HSE06-D3(BJ)//r²SCAN+rVV10 predicts that the reaction Sn* + F* + Ga(NMe2)3(g) → Sn(NMe2)* + GaF(NMe2)2(g) at a top Sn atom (originally bonded to 5 O and 1 F) on fluorinated (110) face of rutile-phase SnO2 carrying 9.3 fluorine atoms per square nanometer (cell area 1.29 nm²) (remark: not checked against measurements; a ligand is more a radical than an anion; electrons also move or pair; its electronic state is in doubt; sensitive to the slab's thickness) has a reaction energy of ligand uptake of -0.71 eV.

HSE06-D3(BJ)//r²SCAN+rVV10 gives the reaction La* + Htfac(g) → La(tfac)* + H* (on O) (tfac = trifluoroacetylacetonate) at a top La atom (originally bonded to 6 O) on bare hexagonal La2O3(0001) (1.20 nm² cell) (remark: not checked against measurements) a reaction energy of ligand uptake of -2.20 eV.

r²SCAN+rVV10 predicts that the reaction Hf(NH2)* + F* + NH3(g) → Hf(NH2)2* + HF(g) at a top Hf atom (originally bonded to 6 F; already out on the surface, 6.3 Å from its lattice site) on fluorinated monoclinic HfO2(-111), with 18.3 F per nm² (in a rebuilt form of the surface, 1.31 nm² cell) (remark: not checked against measurements; the surface has many rebuilt forms, and lower ones may exist; the surface is metastable, as it has a lower form) has a reaction energy of ligand uptake of 0.73 eV.

rev-vdW-DF2//r²SCAN+rVV10 gives the reaction Zn(tfac)* + F* + Htfac(g) → Zn(tfac)2* + HF(g) (tfac = trifluoroacetylacetonate) at a top Zn atom (originally bonded to 5 F) on ZnF2 (110) (cell area 1.65 nm²) (remark: not checked against measurements; a state may be metastable) a reaction energy of ligand uptake of 0.49 eV.

ωB97M-V//r²SCAN+rVV10 gives the reaction Cu* + PMe3(g) → Cu(PMe3)* at a top Cu atom (originally bonded to 3 Cl) on CuCl (110) (cell area 1.60 nm²) (remark: not checked against measurements; the whole slab distorted, so it may not be the real surface) a reaction energy of ligand uptake of -1.44 eV.

HSE06-D3(BJ)//r²SCAN+rVV10 predicts that the reaction SnI3* + F* + HI(g) → SnI4* + HF(g) at a top Sn atom (originally bonded to 6 F) on SnF4 (001) (cell area 1.65 nm²) (remark: not checked against measurements; a state may be metastable) has a reaction energy of ligand uptake of -0.45 eV.

r²SCAN+rVV10 gives the reaction Al* + F* + C2H6(g) → Al(C2H5)* + HF(g) at a top Al atom (originally bonded to 3 N and 3 F) on AlN(0001) with three F for every four top Al atoms (cell area 1.33 nm²) (remark: not checked against measurements; the polar slab has an unscreened field) a reaction energy of ligand uptake of 1.77 eV.

RPBE//r²SCAN+rVV10 gives the reaction Si(CF3COO)2* + CF3COOH(g) → Si(CF3COO)3* + H* (on O) at a top Si atom (originally bonded to 4 O) on amorphous SiO2 with 1.4 free OH per nm² (cell area 1.45 nm²) (remark: not checked against measurements; a state may be metastable; another Si also takes a fifth neighbour, which the equation doesn't show; one patch of a glass that a learned potential made; the site is in a strained three-membered ring; the surface is metastable, as it has a lower form) a reaction energy of ligand uptake of 1.02 eV.

HSE06-D3(BJ)//r²SCAN+rVV10 gives the reaction Cu* + Cl* + NH3(g) → Cu(NH2)* + HCl(g) at a top Cu atom (originally bonded to 4 Cl) on CuCl2 (001) (cell area 1.67 nm²) (remark: not checked against measurements; a lower magnetic state may exist) a reaction energy of ligand uptake of 0.59 eV.

HSE06-D3(BJ)//r²SCAN+rVV10 gives the reaction GaBr2* + F* + HBr(g) → GaBr3* + HF(g) at a top Ga atom (originally bonded to 5 F) on GaF3(01-12) (5-fold-coordinated site) (cell area 2.01 nm²) (remark: not checked against measurements; a state may be metastable) a reaction energy of ligand uptake of 0.47 eV.

r²SCAN+rVV10 gives the reaction Hf(OCH3)3* + F* + Si(CH3)3(OCH3)(g) → Hf(OCH3)4* + SiF(CH3)3(g) at the added Hf atom (originally bonded to 6 F) on HfF4(100) with one added HfF4 unit (1.52 nm² cell) (remark: not checked against measurements) a reaction energy of ligand uptake of -0.16 eV.

HSE06-D3(BJ)//r²SCAN+rVV10 predicts that the reaction ScBr* + F* + SiBr4(g) → ScBr2* + SiFBr3(g) at a top Sc atom (originally bonded to 6 F) on ScF3(100) (6-fold coordinated site) (cell area 1.62 nm²) (remark: not checked against measurements) has a reaction energy of ligand uptake of -0.41 eV.

rev-vdW-DF2//r²SCAN+rVV10 predicts that the reaction Ga(hfac)* + Hhfac(g) → Ga(hfac)2* + H* (on O) at a top Ga atom (originally bonded to 3 O) on bare β-Ga2O3(010) (1.37 nm² cell) (remark: not checked against measurements; a state may be metastable; crowded by its periodic images; the surface is metastable, as it has a lower form) has a reaction energy of ligand uptake of -2.05 eV.

ωB97M-V//r²SCAN+rVV10 gives the reaction Zr* + en(g) → Zr(en)* (en = ethylenediamine) at a top Zr atom (originally bonded to 6 F) on β-ZrF4 (100) surface (cell area 1.54 nm²) (remark: not checked against measurements) a reaction energy of ligand uptake of -2.79 eV.

ωB97M-V//r²SCAN+rVV10 gives the reaction Al(SCH3)2* + F* + CH3SH(g) → Al(SCH3)3* + HF(g) at a top Al atom (originally bonded to 3 F and 3 O) on (0001) surface of fluorinated α-Al2O3, 10.2 F atoms/nm² (reconstructed surface, 1.37 nm² cell) (remark: not checked against measurements; a state may be metastable; the surface has many rebuilt forms, and lower ones may exist) a reaction energy of ligand uptake of 0.62 eV.

RPBE//r²SCAN+rVV10 predicts that the reaction Co* + Cl* + Hhfac(g) → Co(hfac)* + HCl(g) at the added Co atom (originally bonded to 4 Cl) on CoCl2(10-14) with one added CoCl2 unit (1.49 nm² cell) (remark: not checked against measurements; its electronic state is in doubt) has a reaction energy of ligand uptake of 0.19 eV.

RPBE//r²SCAN+rVV10 predicts that the reaction Fe* + F* + SiBr4(g) → FeBr* + SiFBr3(g) at a top Fe atom (originally bonded to 5 F) on FeF3(01-12) (5-fold-coordinated site) (cell area 1.33 nm²) (remark: not checked against measurements; a state may be metastable) has a reaction energy of ligand uptake of -0.39 eV.

ωB97M-V//r²SCAN+rVV10 gives the reaction Cd* + F* + Si(CH3)3(OCH3)(g) → Cd(OCH3)* + SiF(CH3)3(g) at a top Cd atom (originally bonded to 7 F) on CdF2(111) (1.50 nm² cell) (remark: not checked against measurements; a state may be metastable) a reaction energy of ligand uptake of -0.21 eV.

HSE06-D3(BJ)//r²SCAN+rVV10 predicts that the reaction Hf(HCOO)* + F* + HCOOH(g) → Hf(HCOO)2* + HF(g) at a top Hf atom (originally bonded to 6 F) on amorphous HfOF2 (1.39 nm² cell) (remark: not checked against measurements; a state may be metastable; one site of one small amorphous model) has a reaction energy of ligand uptake of -0.44 eV.

rev-vdW-DF2//r²SCAN+rVV10 gives the reaction CrCl* + F* + HCl(g) → CrCl2* + HF(g) at a top Cr atom (originally bonded to 5 F) on CrF3(01-12) (5-fold-coordinated site) (cell area 1.27 nm²) (remark: not checked against measurements; a state may be metastable; its electronic state is in doubt) a reaction energy of ligand uptake of 0.13 eV.

RPBE//r²SCAN+rVV10 gives the reaction Sr(CO)* + CO(g) → Sr(CO)2* at a top Sr atom (originally bonded to 7 F) on SrF2 (111) (cell area 1.29 nm²) (remark: not checked against measurements; a state may be metastable) a reaction energy of ligand uptake of 1.62 eV.

HSE06-D3(BJ)//r²SCAN+rVV10 gives the reaction TiH* + F* + H2(g) → TiH2* + HF(g) at a top Ti atom (originally bonded to 4 O and 2 F) on fluorinated anatase TiO2(101) with an F coverage of 10.3 nm⁻² (cell area 1.16 nm²) (remark: not checked against measurements; a state may be metastable) a reaction energy of ligand uptake of 1.42 eV.

HSE06-D3(BJ)//r²SCAN+rVV10 gives the reaction Mg* + F* + CH3SH(g) → Mg(SCH3)* + HF(g) at a top Mg atom (originally bonded to 5 F) on MgF2 (110) (cell area 1.58 nm²) (remark: not checked against measurements) a reaction energy of ligand uptake of 1.11 eV.

RPBE//r²SCAN+rVV10 predicts that the reaction Al(acnac)* + F* + Hacnac(g) → Al(acnac)2* + HF(g) (acnac = 4-iminopent-2-en-2-olate) at a top Al atom (originally bonded to 6 F) on α-AlF3(01-12) at its sixfold site (1.92 nm² cell) (remark: not checked against measurements; a state may be metastable) has a reaction energy of ligand uptake of 1.54 eV.

RPBE//r²SCAN+rVV10 predicts that the reaction Ni(PEt3)* + PEt3(g) → Ni(PEt3)2* at the added Ni atom (originally bonded to 4 Cl) on NiCl2(10-14) with one added NiCl2 unit (cell area 1.44 nm²) (remark: not checked against measurements; another spin state is close in energy) has a reaction energy of ligand uptake of -0.16 eV.

RPBE//r²SCAN+rVV10 predicts that the reaction CoCl* + F* + HCl(g) → CoCl2* + HF(g) at a top Co atom (originally bonded to 5 F) on CoF2(110) (1.25 nm² cell) (remark: not checked against measurements; a structure isn't fully relaxed; its electronic state is in doubt) has a reaction energy of ligand uptake of -0.03 eV.

HSE06-D3(BJ)//r²SCAN+rVV10 gives the reaction PbI* + F* + HI(g) → PbI2* + HF(g) at a top Pb atom (originally bonded to 7 F) on β-PbF2(111) (1.35 nm² cell) (remark: not checked against measurements; may include a rearrangement of the surface) a reaction energy of ligand uptake of -0.84 eV.

HSE06-D3(BJ)//r²SCAN+rVV10 gives the reaction In(CF3COO)2* + F* + CF3COOH(g) → In(CF3COO)3* + HF(g) at a top In atom (originally bonded to 6 F) on InF3 (01-12) (cell area 1.17 nm²) (remark: not checked against measurements; a state may be metastable) a reaction energy of ligand uptake of 0.56 eV.

HSE06-D3(BJ)//r²SCAN+rVV10 gives the reaction Co(CH3COO)* + CH3COOH(g) → Co(CH3COO)2* + H* (on O) at a top Co atom (originally bonded to 5 O) on clean CoO(100) (cell area 1.42 nm²) (remark: not checked against measurements) a reaction energy of ligand uptake of -0.99 eV.

HSE06-D3(BJ)//r²SCAN+rVV10 gives the reaction Pd(OH)* + Cl* + H2O(g) → Pd(OH)2* + HCl(g) at a top Pd atom (originally bonded to 4 Cl) on α-PdCl2 (110) surface (cell area 1.55 nm²) (remark: not checked against measurements) a reaction energy of ligand uptake of 0.93 eV.

RPBE//r²SCAN+rVV10 gives the reaction Y(dmae)* + Hdmae(g) → Y(dmae)2* + H* (on O) (dmae = 2-dimethylaminoethoxide) at a top Y atom (originally bonded to 5 O) on adsorbate-free Y2O3(111) (bixbyite) (cell area 1.94 nm²) (remark: not checked against measurements; a state may be metastable) a reaction energy of ligand uptake of -0.69 eV.

r²SCAN+rVV10 gives the reaction Sc(CF3COO)* + CF3COOH(g) → Sc(CF3COO)2* + H* (on O) at a top Sc atom (originally bonded to 5 O) on adsorbate-free Sc2O3(111) (bixbyite) (cell area 1.67 nm²) (remark: not checked against measurements; a state may be metastable) a reaction energy of ligand uptake of -1.61 eV.